We ran DFT (r2SCAN) on NaAl11N12 (P1) (middle pair) (remark: doubtful: a label or description may not fit the structure that was computed) and found that its shortest distance between the two Na atoms is 4.423 Å.
When NaTi7Al4N4 (Pm) (close pair) is calculated with DFT (r2SCAN), the shortest distance between the two Na atoms is 2.990 Å.